Simulation summary

At the r²SCAN level, PtSe in P4$_2$/m shows a cell length a of 6.763 angstrom and a lattice parameter c of 6.949 angstrom.
At the r²SCAN level, Li$_2$KCs$_3$Sb$_2$ in Pm shows a conduction-band effective mass of 0.23 m₀.
According to SCAN+rVV10, Ti substituting for Bi (site 2 of 3) in Bi3InSe6 in Cm (1 in 9) has a M$_{tot}$ per cell of 1 Bohr magnetons and a max. atomic spin moment m$_s$ of 0.845 Bohr magnetons.
At the HSE06 level, a neutral antimony vacancy (6-fold site) in kagome metal V$_3$KSb$_5$ (27-atom simulation cell, with respect to the elemental phases) (remark: doubtful: it includes the strain energy of another functional's geometry) shows an E$_f$ of 3.02 eV.
At the r²SCAN level, the (010) surface of LiAuP2 in C2/m (4.8 Å film) shows an average nearest-neighbour interatomic distance of 2.320 angstrom, a distance between the top and bottom atomic planes of the slab of 3.259 angstrom and a shortest nearest-neighbor distance of 2.228 angstrom.
According to r²SCAN, a neutral Nb vacancy (site 3 of 3) in Nb7Pt in R-3m (32-atom cell, Pt-rich) has an E$_f$ of 3.27 eV.
According to optB88-vdW, a tungsten dopant on a bismuth site (site 1 of 2) in Bi$_4$InTe$_7$ in P$\bar{3}$m1 (8.33% W doping) has a density of electronic states g(E) within roughly 0.4 eV on either side of the Fermi level of 0.201 states/eV per atom.
According to HSE06, the (001) surface of Rh2Ni3 in Immm (6.4 Å film) has a calculated band gap E$_g$ of 0.00 eV.
According to r²SCAN, La4InTe3 in I4/mmm has a density of electronic states g(E) within roughly 0.4 eV on either side of the Fermi level of 0.453 states/eV per atom.
At the HSE06 level, a Ni$_3$Si(311) slab in Pm$\bar{3}$m (film thickness 4.2 Å) shows a work function Φ of 4.86 eV.
According to r²SCAN, a Zn$_3$Mo(111) slab in Pm$\bar{3}$m (film thickness 6.6 Å) has a γ$_{surf}$ of 2.04 J/m2.
At the PBEsol+DMFT level, a neutral oxygen vacancy (site 1 of 2) in CoPb$_2$TeO$_6$ in C2/m (calculated in a cell of 30 atoms) shows a largest screened d-shell local moment in the paramagnetic phase of 2.910 Bohr magnetons and a maximum short-time (τ = 0) d-shell moment of 2.935 Bohr magnetons.
At the PBEsol level, an OsAcRb$_2$O$_6$(110) slab in Fm$\bar{3}$m (film thickness 12.3 Å) shows a density of electronic states g(E) within roughly 0.2 eV on either side of the Fermi level of 0.521 states/eV per atom.
At the r2SCAN+SOC level, an indium dopant on a silver site (site 2 of 3) in Ag$_5$Pd$_3$ in Cmmm (1-in-20 replacement) (remark: doubtful: it includes the strain energy of another functional's geometry) shows an energy of substitution of -1.24 eV.
At the r²SCAN level, a neutral Ti vacancy in a sheet of TiGeTe4 (36-atom cell, from the pure elements) (remark: doubtful) shows an E$_f$ of 4.05 eV.
At the r2SCAN+D3(BJ)-ATM level, a RhCu$_2$Se$_4$(001) slab in P2/m (film thickness 17.1 Å) shows a γ$_{surf}$ of 0.66 J/m2.